Calculated properties

bare ruthenium(0001), tricarbonyl(trimethylenemethane)ruthenium adsorbed on a full inhibitor layer of p-toluidine (bound by toluidine → C7H8N* + ½ H2; 1.9 per nm²), less one molecule per cell,, 1.57 nm² cell, gas at 10 Pa | transition-state theory on optB88-vdW//r²SCAN+rVV10 (remark: not checked against measurements; with estimated vibrations) | log10 of the equilibrium fractional coverage by the intact molecule, ignoring reactions (250 °C) 0.0